Simulation summary

Task: estimate the r2SCAN+rVV10 result for the reaction N-H* + InEt3 → N-InEt2* + C2H6 (first ligand exchange) on β-Si3N4(0001) with 6.0 NH2 and 6.0 NH per nm² (1.50 nm² cell).
Answer: highest occupied level of the slab (after the step, with any gaseous product gone, relative to vacuum) -4.23 eV, lowest unoccupied level of the slab (after the step, with any gaseous product gone, relative to vacuum) -1.18 eV and change in the cell's outward dipole (after the step, with any gaseous product gone, from the surface before the step) 0.01 e Å

Q: What does r2SCAN on HSE06 geometries give for the sulfur–gallium complex (SO–GaSi) in α-quartz SiO2 (charge 0, spin 1/2, about C1 symmetry, nucleus: O with 2 Si at 1.59 to 1.62 Å, 3.02 Å from the atom with the most spin) (remark: in a test radical the isotropic part was over 25% off the all-electron value)?
A: The isotropic ¹⁷O hyperfine coupling a is -3.95 MHz and the axial ¹⁷O hyperfine coupling b (A∥ = a + 2b) is -5.62 MHz.

Task: estimate the r2SCAN result for Mo2C (Pbcn, orthorhombic) (ζ-Fe2N type, a < c < b, (100)[001] shear, other stresses relaxed).
Answer: strain normal to the plane (at 1.4% shear strain) 0.0 %, strain normal to the plane (at 3.5% shear strain) 0.1 %, strain normal to the plane (at 7% shear strain) 0.6 %, strain normal to the plane (at 10.5% shear strain) 1.3 %, strain normal to the plane (at 14% shear strain) 2.4 % and strain normal to the plane (at 15.8% shear strain) 3.1 %

Task: estimate the r2SCAN+rVV10 on rescaled rev-vdW-DF2 geometries result for interstitial Cl in the subsurface of Al/Co-terminated CoAl(110) (1.5 Cl atoms/nm², lowest-energy site 2.15–4.3 Å below the surface) (remark: the same calculation in rev-vdW-DF2 missed its lab check on pure metals; the slab may have a lower magnetic state; magnetic, but relaxed without spin).
Answer: absorption energy (Cl taken from gaseous HCl minus ½ H2, negative if exothermic) 7.74 eV and energy relative to Cl on the surface 9.36 eV

Task: estimate the r2SCAN result for (100) cleavage through a layer of substitutional La on Cu sites in Cu (Fm-3m, cubic) (La coverage 3.92 atoms nm⁻² or 1 per 4 primitive 1×1 cells, no net cell charge, cleavage through a 1.79 Å interlayer gap) (remark: not checked against measurements).
Answer: change in the rigid work of separation per La atom (from the pure crystal's) -1.49 eV, peak traction (in rigid separation) 16.0 GPa and relative change in the peak traction (from the pure crystal's) -31.9 %

Q: What does r2SCAN give for an extra He atom in amorphous Ta36Si14N50 (in one cell, at the most stable site, with nearby atoms N 2.28, N 2.34, N 2.46, Ta 2.74, Ta 3.01, Ta 3.28, Ta 3.39 Å away, without zero-point energy) (remark: not checked against measurements; a learned potential made the glass)?
A: The solution energy at the most stable site (per atom, from He gas) is 0.67 eV.

Task: estimate the DD-PBE0 on HSE06 geometries result for the oxygen–tantalum complex (O_{i}–Ta_{Zr}) in m-ZrO2 (spin-1/2 center with charge 0 and roughly C1 symmetry) (remark: this charge is never the stable one).
Answer: net spin on all the O atoms 1.04 electrons, net spin on all the Ta atoms 0.00 electrons and net spin on all the Zr atoms -0.04 electrons

Q: What does r2SCAN+rVV10 give for monoclinic (P21/c) HfO2 with Sr on 3.12% of the cation sites and W on 3.12% of the cation sites (stress-free, one quasi-random Hf30SrWO64 cell)?
A: The mean Born effective charge of Sr is 2.62 e, the mean Born effective charge of Hf is 5.16 e, the mean Born effective charge of W is 6.70 e and the mean Born effective charge of O is -2.56 e.

Q: What does PBEsol give for O-deficient orthorhombic Pca2_1 ZrO2 with uncompensated vacancies on 1.56% of the O sites ((001) film strained 0% biaxially, Zr32O63 model cell, O migrating across the cation planes during uniform switching via Pbcm) (remark: the same calculation in r2SCAN+rVV10 missed its lab check; real films switch at far lower fields)?
A: The intrinsic coercive field from the path's steepest slope (forward) is 13.7 MV/cm and the intrinsic coercive field from the path's steepest slope (backward) is 13.7 MV/cm.

Q: What does PBEsol give for wz-AlN:Zn,Hf with 8.33% Zn and 8.33% Hf as percentages of all cation sites ((0001) epitaxial film, biaxial strain of -3%, alloy modelled by one Al40Zn4Hf4N48 SQS, spatially uniform P reversal passing through hexagonal BN-like layers) (remark: not checked against measurements)?
A: The switching barrier is 553.2 meV per formula unit, the energy of the reversed state relative to the start, with the dopants left in place is 5.0 meV per formula unit and the spontaneous polarization (half the charge switched along c) is 141.4 μC/cm².

Q: What does HSE06 give for Mg substituting for Al near the a-Al2O3/a-InGa3Zn2O8 interface (interface 1, depth 0.0 Å into a-InGa3Zn2O8, 5 oxygen neighbors) (remark: one site in one model; the glass itself may hold the carrier; involves a charge at which the stack's own anions bond to each other; this method missed its lab check)?
A: The transition level above valence band of amorphous InGa3Zn2O8 (+1/-1) is 0.94 eV, the transition level below conduction band of amorphous InGa3Zn2O8 (+1/-1) is 1.92 eV, the transition level above valence band of amorphous Al2O3 (+1/-1) is 0.68 eV and the transition level below conduction band of amorphous Al2O3 (+1/-1) is 4.76 eV.

Task: estimate the r2SCAN result for Ru on one Ir site paired with O displaced from the center of a second, vacant Ir site in Ir (Fm-3m, cubic) (separated by 1.97 Å, their lattice sites by 2.72 Å, 2 host atoms adjacent to both, 2 Ir around O, 108-site supercell) (remark: this method missed its lab check on indium's pairs in Cu and Ag; may include binding to the vacancy beside O).
Answer: binding energy (positive if they attract) 0.235 eV

Task: estimate the r2SCAN+rVV10 result for Pca2₁ Hf0.5Zr0.5O2 with Mg on 6.25% and Nb on 12.5% of the cation sites (zero stress, single Hf13Zr13Nb4Mg2O64 SQS cell, homogeneous polarization switching with polar and spacer layers interchanged) (remark: this method missed its lab check; real films switch at far lower fields).
Answer: intrinsic coercive field from the path's steepest slope (forward) 8.4 MV/cm and intrinsic coercive field from the path's steepest slope (backward) 9.6 MV/cm

Q: What does r2SCAN+rVV10 with HSE06 band edges give for an arsenic atom occupying a magnesium lattice site (AsMg) in ordered Mg0.5Zn0.5Se (P-4m2, tetragonal) (ordered alloy, at the chemical-potential limit that minimizes the defect formation energy, μ_As = 0 eV and μ_Mg = -2.72 eV referenced to the elements) (remark: not checked against measurements)?
A: The formation energy with Fermi level at valence band top (charge +2) is -0.54 eV, the formation energy with Fermi level at valence band top (charge +1) is -0.18 eV, the formation energy with Fermi level at valence band top (charge 0) is 1.77 eV, the formation energy with Fermi level at valence band top (charge -1) is 4.25 eV and the formation energy with Fermi level in mid gap is 1.29 eV.

Q: What does ωB97M-V//ωB97X-D3(BJ) give for the gas-phase dissociation NbHEt4⁻ → NbEt4⁻ (rearranged) + H (remark: not checked against measurements)?
A: The dissociation energy at 0 K is 2.53 eV.

Q: What does r2SCAN give for a Ga atom (bonded to 5 O; 3.62 Å from the defect) at an O vacancy with one H 3.0 Å away (charge -1; as H on metal; the missing O was bonded to 3 Ga; the metals nearest to the vacant site are Ga at 1.0 Å, Ga at 1.8 Å, Ga at 2.5 Å, Ga at 3.0 Å and Ga at 3.2 Å) in am-Ga2O3 (remark: such values missed their lab check; a learned potential made the glass; metals trap two of the electrons; includes a lasting rearrangement of the glass; the sign means little, as η is near 1)?
A: The quadrupole coupling C_Q of ⁷¹Ga is 12.4 MHz and the field-gradient asymmetry η is 0.92.

Task: estimate the r2SCAN+rVV10 on rescaled rev-vdW-DF2 geometries result for silver replacing one molybdenum atom 1.7 Å beneath the silicon-terminated (10-11) face of hexagonal MoSi2 (relaxed Ag position: off-site) (remark: the same calculation in rev-vdW-DF2 missed its lab check on pure metals).
Answer: substitution energy (Ag taken from solid Ag, Mo returned to solid Mo) 2.36 eV and segregation energy (from the like site 4.6 Å deep, negative if this site is favored) -1.36 eV

Q: What does HSE06-D3//r2SCAN+rVV10 give for Ti(OiPr)4 adsorbed on Ge(100)-(2×1), with one OH and one H on each dimer, and every OH on the same side of the row (coverage 0.39 per nm², reacted: TiC12H29O5 (with OH from the surface, on Ge)) (remark: not checked against measurements; other products may be lower)?
A: The reactive adsorption energy from the gas (negative if exothermic) is -1.29 eV.

Task: estimate the LAK on r2SCAN geometries result for an O atom (bonded to 2 In and 1 Zn; 2.85 Å from the defect) at interstitial H (charge +1; as a hydroxyl; nearest metals Zn at 2.3 Å, In at 2.6 Å, In at 2.7 Å, In at 2.7 Å and In at 2.8 Å) in a-In-Zn-O (cation ratio In:Zn = 2:1) (remark: such values missed their lab check; a learned potential made the glass; the structure isn't a minimum in HSE06).
Answer: quadrupole coupling C_Q of ¹⁷O 4.24 MHz

Q: What does PBEsol on HSE06 geometries give for the phosphorus–boron complex (PSi–BSi) in sinoite (Si2N2O) (spin-1/2 center with charge -1 and roughly C1 symmetry) (remark: this charge is never the stable one)?
A: The net spin on all the B atoms is 0.06 electrons, the net spin on all the N atoms is 0.28 electrons, the net spin on all the O atoms is 0.14 electrons, the net spin on all the P atoms is 0.39 electrons and the net spin on all the Si atoms is 0.14 electrons.

Task: estimate the HISS result for a germanium atom occupying a cadmium lattice site (GeCd) in CdTe (μ_tot(q = +2) = 0 μB, μ_tot(q = +1) = 1 μB) (remark: such barriers missed their lab check, and real ones can be far lower).
Answer: Marcus capture barrier (electron capture at charge +2) 0.30 eV, classical capture barrier from the configuration-coordinate curves (hole capture at charge +1) 0.06 eV and Marcus capture barrier (hole capture at charge +1) 0.04 eV

Q: What does RPBE//r2SCAN+rVV10 give for the reaction CH3* + H* → CH4(g) (recombinative desorption) at a threefold atom at the trench's edge and the dimer atom that it bears (In-CH3 and As-H) on otherwise pristine InAs(001)-(2×4)β2 (periodic surface cell, 2.96 nm²) (remark: not checked against measurements)?
A: The reaction energy (to the separated products) is -0.79 eV, the reaction energy (to the adsorbed products, before desorption) is -0.66 eV and the desorption energy of the gaseous product is -0.13 eV.

Task: estimate the ωB97M-V/SMD//B3LYP-D4 result for the aqueous TaO(OH)2-OTaO(OH)2 + H3PO4 reaction (Ta–O cleavage, Ta2O5 cluster model) (plus 3 explicit H2O, etchant conc. 1 M, route beginning with attachment of the incoming group to the metal) (remark: this method missed its lab check; includes the metal's uptake of water; the metal may hold too few waters; forms with a further bridge, which can be much lower, were left out).
Answer: Gibbs energy of the first intermediate relative to the separated reactants (with the bond whole and a new group other than water on the metal, 25 °C) -125.6 kJ/mol and Gibbs energy of the second transition state relative to the separated reactants (H transfer, 25 °C) -91.8 kJ/mol

Q: What does B3LYP-D4/C-PCM give for the third intermediate in the aqueous cleavage of the Si-N bond of Si(OH)2F-NHSiH3 (a cluster model of silicon nitride) by HF with H3PO4 (3 further explicit waters, etchant at 1 mol/L, its parts already together, associative path; at this point: adduct)?
A: The Si-N distance (bond to the leaving group) is 1.970 Å.